Within r2SCAN+U+rVV10, Cl6Cs2Cu2Mn (#12) is found to have a formation energy per atom of -1.51 eV per atom.

Cs2CuI8 (#2) was studied in r2SCAN+rVV10, where its formation energy per atom equals -0.71 eV per atom.

Within DFT (r2SCAN), Ca3Ni7Si2 (R-3m) is found to have a formation energy per atom of -0.38 eV per atom.

Sr3TeS2 (Immm) was studied in r2SCAN+rVV10, where its formation energy per atom equals -2.28 eV per atom.

Ti3FePd12 (P-6m2) was studied in DFT (r2SCAN), where its formation energy per atom equals -0.54 eV per atom.

Within DFT (r2SCAN), AgBHf (#164) is found to have a formation energy per atom of -0.49 eV per atom.

Within r2SCAN+rVV10, NiC2N2H4S4 (#14) is found to have a formation energy per atom of -0.15 eV per atom.

Within DFT (r2SCAN), Zr5PdIn4 (P4/mmm) is found to have a formation energy per atom of -0.47 eV per atom.

FePaSi2 (#62) was studied in DFT (r2SCAN), where its formation energy per atom equals -0.55 eV per atom.

Ac2MnO6Zn (#12) was studied in r2SCAN+U, where its formation energy per atom equals -2.91 eV per atom.

Within r2SCAN+rVV10, CeCsGeSe4 (#4) is found to have a formation energy per atom of -1.38 eV per atom.

Within DFT (r2SCAN), ScNi5Sb (P4/mmm) is found to have a formation energy per atom of -0.21 eV per atom.

Within DFT (r2SCAN), Co2UZn20 (#227) is found to have a formation energy per atom of -0.10 eV per atom.

Within r2SCAN+U+rVV10, Cs2CuHgCl6 (I4/mmm) is found to have a formation energy per atom of -1.44 eV per atom.

Within r2SCAN+U, BaMn2CmO5 (P4/mmm) is found to have a formation energy per atom of -2.75 eV per atom.

Br8Cs6Mg (#225) was studied in r2SCAN+rVV10, where its formation energy per atom equals -1.93 eV per atom.